Computed values

With DFT-r2SCAN, we obtain for an O atom (bonded to 1 In, 1 Ga and 2 Zn; 2.73 Å from the defect) at interstitial H (charge -1; as H on metal; nearest metals Zn at 1.6 Å, Zn at 1.8 Å, In at 2.7 Å, In at 2.7 Å and Zn at 3.2 Å) in InGaZnO4 in the amorphous state (remark: such values missed their lab check; a learned potential made the glass; usually not the lowest form at this charge; includes a lasting rearrangement of the glass) a ¹⁷O quadrupole coupling constant (C_Q) of 3.70 MHz and a quadrupolar asymmetry of 0.80.